Computed values

Calculations on the SiF2(CH3)2 adsorbate on Ru(0001) with rev-vdW-DF2 (remark: this method missed its lab check on binding energies) yield a harmonic free energy of adsorption at 10 Pa (200 °C) of 0.76 eV, a harmonic free energy of adsorption at 10 Pa (300 °C) of 0.99 eV and a harmonic free energy of adsorption at 10 Pa (400 °C) of 1.22 eV.